α-cristobalite SiO2(101) with 4.9 NH2 per nm², etch step (*O)2Si(OH)2 + H2O(g) + H2O(g) → (*O)Si(OH)3 + *OH + H2O(g) (H2O breaking the Si-O back bond, with a second H2O as the proton's relay; once the site has reacted with 1 H2O), 1.63 nm² cell
functional: r2SCAN+rVV10
remark: the surface is metastable, as it has a lower form
E_HOMO − E_vac of the slab before reaction: -6.30 eV
slab LUMO energy vs. vacuum before the reaction step: -0.76 eV
change in surface-normal dipole per cell at the TS vs. the pre-reaction surface (outward positive): 0.26 e Å

(111) surface of silicon with every outermost atom terminated by a single chlorine atom, etch step (*Si)3SiCl + H2O(g) → (*Si)3Si(OH) + HCl(g) (H2O replacing Cl), 1.15 nm² supercell
functional: r2SCAN+rVV10
remark: its k-points omit Γ, so the gap may be too wide
E_HOMO − E_vac of the slab before reaction: -6.03 eV
slab LUMO energy vs. vacuum before the reaction step: -4.71 eV
highest occupied orbital energy ε_HOMO of the slab relative to E_vac (post-step, any volatile product removed): -5.92 eV
lowest unoccupied orbital energy ε_LUMO of the slab relative to E_vac (post-step, any volatile product removed): -4.60 eV

bare (101) surface of anatase TiO2, etch step F2(g) → F (on 1 O) + F (on 1 Ti) (F2 breaking its F-F bond), 1.16 nm² supercell
functional: r2SCAN+rVV10
E_HOMO − E_vac of the slab before reaction: -7.86 eV
slab LUMO energy vs. vacuum before the reaction step: -4.97 eV
change in surface-normal dipole per cell at the TS vs. the pre-reaction surface (outward positive): -0.01 e Å

amorphous Si3N4 substrate covered with NH2 at 4.3 per nm² and NH at 4.3 per nm², etch step (*N)2(*NH)Si(NH2) + HF(g) + NH3(g) → (*N)2SiF(NH2)···*NH2 + NH3(g) (HF adding across the Si-N back bond (to *NH), with NH3 as the proton's relay), at the Si (initially N 1.71/1.71/1.81/1.85 Å), 1.16 nm² cell area
functional: r2SCAN+rVV10
remark: one patch of a glass that a learned potential made; one site of one small amorphous model; the surface is metastable, as it has a lower form
E_HOMO − E_vac of the slab before reaction: -4.52 eV
slab LUMO energy vs. vacuum before the reaction step: -0.78 eV

H-covered Si0.5Ge0.5(100) surface (2×1, 1 H on each dimer atom), etch step (*Ge)(*Si)GeH2 + H(g) → (*Si)GeH3 + *Ge• (H• breaking the Ge-Ge back bond; once the site has reacted with 1 H2), at a site with one Ge that starts bonded to H at 1.53, H at 1.54, Si at 2.39 and Ge at 2.43 Å, whose 2.43 Å bond breaks, 1.22 nm² cell
functional: r2SCAN+rVV10
remark: its k-points omit Γ, so the gap may be too wide; one random arrangement of the alloy
E_HOMO − E_vac of the slab before reaction: -5.07 eV
slab LUMO energy vs. vacuum before the reaction step: -3.31 eV

bare Cu2O(111), reaction InMe3 → InMe2* + Me* (dissociative adsorption), 1.24 nm² cell
functional: r2SCAN+rVV10
remark: the reference surface relaxed to a lower form; the surface rearranged as it relaxed
E_HOMO − E_vac of the slab before the reaction step: -5.04 eV
energy of the slab's lowest unoccupied state relative to the vacuum level before reaction: -4.19 eV
out-of-plane dipole moment change per cell from the starting surface to the transition state (outward positive): 0.27 e Å

unpassivated hexagonal La2O3(0001), etch step *OH + *OH → *O + H2O(g) (H2O forming from OH and a neighbouring OH; once the site has reacted with 2 HBr), 1.20 nm² supercell
functional: r2SCAN+rVV10
remark: the initial surface may have a lower form
E_HOMO − E_vac of the slab before reaction: -6.45 eV
slab LUMO energy vs. vacuum before the reaction step: -2.28 eV

amorphous InGaZnO4 with 6.9 OH per nm², reaction OH* + MeOH → OMe* + H2O (surface group's replacement), 1.16 nm² cell
functional: r2SCAN+rVV10
remark: one patch of a glass that a learned potential made
E_HOMO − E_vac of the slab before the reaction step: -5.86 eV
energy of the slab's lowest unoccupied state relative to the vacuum level before reaction: -3.99 eV
out-of-plane dipole moment change per cell from the starting surface to the transition state (outward positive): 0.08 e Å

amorphous Si2N2O with 1.7 NH2, 3.4 OH and 3.4 NH per nm², etch step (*NH)(*O)Si(OH)2 + H2O(g) + H2O(g) → (*NH)Si(OH)3 + *OH + H2O(g) (H2O breaking the Si-O back bond, with a second H2O as the proton's relay; once the site has reacted with 1 H2O), at the Si that starts bonded to O at 1.62, O at 1.63, O at 1.66 and N at 1.71 Å, whose 1.66 Å bond breaks, 1.18 nm² cell
functional: r2SCAN+rVV10
remark: one patch of a glass that a learned potential made; one site of one small amorphous model; the surface is metastable, as it has a lower form
E_HOMO − E_vac of the slab before reaction: -5.32 eV
slab LUMO energy vs. vacuum before the reaction step: -0.93 eV

(111) surface of germanium with every outermost atom terminated by a single hydrogen atom, etch step (*Ge)3GeH + CF3(g) → (*Ge)3Ge• + CHF3(g) (CF3• taking H), 1.25 nm² supercell
functional: r2SCAN+rVV10
remark: its k-points omit Γ, so the gap may be too wide
E_HOMO − E_vac of the slab before reaction: -4.69 eV
slab LUMO energy vs. vacuum before the reaction step: -3.20 eV
highest occupied orbital energy ε_HOMO of the slab relative to E_vac (post-step, any volatile product removed): -4.70 eV
lowest unoccupied orbital energy ε_LUMO of the slab relative to E_vac (post-step, any volatile product removed): -4.14 eV

Al2O3(0001) (α phase) with a fluorinated surface of 5.1 terminal and 5.1 bridging F per square nanometre, etch step *AlF2 + *O + HF(g) + HF(g) → *AlF2-F + *O-H + HF(g) (HF splitting its H-F bond over AlF2 and O, with a second HF as the proton's relay), 1.37 nm² supercell
functional: r2SCAN+rVV10
E_HOMO − E_vac of the slab before reaction: -10.28 eV
slab LUMO energy vs. vacuum before the reaction step: -3.75 eV